{"compound": "Ni2CuAl(1 0 0)", "space_group": "#139", "system": "9.3 Å film", "method": "mBEEF", "E_vac − EF [eV]": 4.72}
{"compound": "TaMoS2Se2", "system": "point defect I_S (next to 2 Mo and 1 Ta) in a sheet, 1 in 12", "method": "r²SCAN+SOC", "remark": "doubtful", "E_vac − EF [eV]": 5.60}
{"compound": "Ba2Ca3Ag2", "space_group": "C2/m", "system": "(110) surface, 8.4 Å film", "method": "rev-vdW-DF2", "E_vac − EF [eV]": 2.66}
{"compound": "MgHfPtPd", "space_group": "F-43m", "system": "(110) surface, 4.6 Å film", "method": "r²SCAN+SOC", "E_vac − EF [eV]": 3.97}
{"compound": "MoCoNi", "space_group": "P3m1", "system": "(11-20) surface, 6.5 Å film", "method": "vdW-DF-cx", "E_vac − EF [eV]": 4.38}
{"compound": "Co2PdNi2(10-11)", "space_group": "#166", "system": "8.8 Å film", "method": "DFT (LDA)", "E_vac − EF [eV]": 5.07}
{"compound": "HfTa4Si3(1 0 0)", "space_group": "#140", "system": "10.0 Å film", "method": "DFT-HSE06", "E_vac − EF [eV]": 4.59}
{"compound": "MoAs2(1 1 0)", "space_group": "#12", "system": "9.1 Å film", "method": "r²SCAN+SOC", "E_vac − EF [eV]": 4.77}
{"compound": "IrAuSn4", "system": "slab model of the (101) surface, about 11 Å thick ({111} on the underlying cubic axes)", "method": "DFT-HSE06", "E_vac − EF [eV]": 4.24}
{"compound": "TiWMoAl(1 1 0)", "space_group": "#216", "system": "8.8 Å film", "method": "SOGGA", "E_vac − EF [eV]": 4.58}
{"compound": "Hf3TiIn", "space_group": "Cmcm", "system": "(001) surface, 4.4 Å film", "method": "DFT-r2SCAN", "E_vac − EF [eV]": 3.76}
{"compound": "TaIr3(0001)", "space_group": "#166", "system": "17.8 Å film", "method": "rev-vdW-DF2", "E_vac − EF [eV]": 5.57}
{"compound": "In3Se4", "space_group": "R-3m", "system": "sheet, 1 layer", "method": "rVV10", "E_vac − EF [eV]": 5.28}
{"compound": "Ti2CrRh(1 1 0)", "space_group": "#123", "system": "10.6 Å film", "method": "r²SCAN+rVV10", "E_vac − EF [eV]": 4.44}
{"compound": "NdRhSi3(1 0 0)", "space_group": "#107", "system": "4.2 Å film", "method": "mBEEF", "E_vac − EF [eV]": 4.13}
{"compound": "ordered Sr0.5Ca0.5Si2(1 0 0)", "space_group": "#119", "system": "10.8 Å film", "method": "optB86b-vdW", "E_vac − EF [eV]": 3.48}
{"compound": "Ca4Pt3", "space_group": "R-3m", "system": "(10-11) surface, 12.4 Å film", "method": "r²SCAN+SOC", "E_vac − EF [eV]": 2.62}
{"compound": "Sc2ZrGa2", "space_group": "P4/mbm", "system": "(100) surface, 11.4 Å film", "method": "DFT-r2SCAN", "E_vac − EF [eV]": 3.61}
{"compound": "Ti5MoMn6", "system": "slab model of the (001) surface, about 12 Å thick ({110} on the underlying cubic axes)", "method": "SOGGA", "E_vac − EF [eV]": 4.60}
{"compound": "Ni5Si(0 0 1)", "space_group": "#59", "system": "9.8 Å film", "method": "DFT-HSE06", "remark": "doubtful: the cells may be in different spin or electronic states, so their differences needn't come from the stated change", "E_vac − EF [eV]": 4.12}
{"compound": "Y4AgAl3(1 1 0)", "space_group": "#123", "system": "5.0 Å film", "method": "r²SCAN+SOC", "E_vac − EF [eV]": 3.09}
{"compound": "ScHfIrPd(1 1 0)", "space_group": "#216", "system": "9.2 Å film", "method": "DFT-r2SCAN", "E_vac − EF [eV]": 3.91}
{"compound": "TaV5W4(1 1 0)", "space_group": "#123", "system": "8.7 Å film", "method": "r²SCAN+SOC", "E_vac − EF [eV]": 4.84}
{"compound": "Hf6GaBi2(10-10)", "space_group": "#189", "system": "6.6 Å film", "method": "TASK", "E_vac − EF [eV]": 3.59}